Compound	Case	Theory	Remark	Result
(100)-(2×1) Si₀.₅Ge₀.₅ with one H on each dimer atom	etch step Cl2(g) → Cl (on a further Ge) + Cl (on a further Si), with the surface's Ge-Si parted (the first reaction of Cl2 near the Ge-Si dimer bond of (*Si)2(*SiH)GeH), initial Ge site coordination: 1 H at 1.54 Å + 3 Si at 2.40/2.41/2.44 Å, A_cell = 1.22 nm²	r²SCAN+rVV10	not checked against measurements; one random arrangement of the alloy	adsorption energy before reaction (negative if bound) -0.26 eV; E(product) − E(separated reactants) -3.25 eV
α-cristobalite SiO2(101) with 4.9 single silanols per nm²	reaction O-ZrCl3* + H2O → O-ZrCl2(OH)* + HCl (co-reactant's ligand exchange; following O-H* + ZrCl4 → O-ZrCl3* + HCl; the grafted Zr is bonded to one O and one OH of the surface), 1.63 nm² cell	HSE06-D3(BJ)//r²SCAN+rVV10	not checked against measurements	adsorption energy before reaction (negative if bound) -0.93 eV; E_rxn (separated products vs. separated reactants) 0.32 eV; energy change from separated reactants to products still adsorbed on the surface 0.09 eV; E_des of the gaseous product 0.23 eV
clean Ge(001)-(2×1) under −3.0% biaxial strain	reaction SiH4(g) → SiH3* + H* (dissociative adsorption) at the two atoms of one dimer (bare Ge and bare Ge), 2.41 nm² supercell	HSE06-D3(BJ)//r²SCAN+rVV10	not checked against measurements	adsorption energy before reaction (negative if bound) -0.42 eV; energy of the product relative to the separated reactants -1.59 eV
stepped H-covered Si(001)-(2×1) with SB steps of the rebonded type	reaction SiHCl3(g) + H* → SiHCl2* + HCl(g) (exchange with a surface group; the two bonds swap partners) at a surface Si atom that is rebonded to a step, 4.73 nm² supercell	ωB97M-V//r²SCAN+rVV10 with a CCSD(T) cluster correction	not checked against measurements	adsorption energy before reaction (negative if bound) -0.43 eV; E_rxn (separated products vs. separated reactants) 0.45 eV; energy change from separated reactants to products still adsorbed on the surface 0.23 eV; E_des of the gaseous product 0.22 eV
a-Si₃N₄ with 4.3 NH₂/nm² and 4.3 NH/nm²	etch step (*N)2SiF2 + HF(g) → (*N)SiF3 + *NH (HF breaking the Si-N back bond; once the site has reacted with 1 HF), reacting Si: initial d(Si-F) = 1.59, 1.61 Å, d(Si-N) = 1.73, 1.75 Å, 1.73 Å bond broken, 1.16 nm² supercell	HSE06-D3(BJ)//r²SCAN+rVV10	not checked against measurements; one patch of a glass that a learned potential made; one site of one small amorphous model; the surface is metastable, as it has a lower form	reactant adsorption energy (negative if bound) -0.39 eV
otherwise H-covered 4H-SiC(0001) with bilayer steps	reaction C3H8(g) → CH(CH3)2* + H* (dissociative adsorption; CH(CH3)2 goes to the Si atom and H to the C atom) at an atom of a step's edge and a top atom bonded to it (bare C and bare Si), 2.62 nm² cell	RPBE//r²SCAN+rVV10	not checked against measurements	adsorption energy before reaction (negative if bound) 0.16 eV; energy of the product relative to the separated reactants -1.75 eV